Calculated properties

With r²SCAN+rVV10, we obtain for polar o-Hf0.5Zr0.5O2 with 6.25% of the cations replaced by Sn (film orientation (001), -2% biaxial strain, Hf15Zr15Sn2O64 simulation cell, one quasi-random structure) a mean Born effective charge of Sn of 4.60 e, a mean Born effective charge of Hf of 5.23 e, a mean Born effective charge of Zr of 5.33 e and a mean Born effective charge of O of -2.62 e.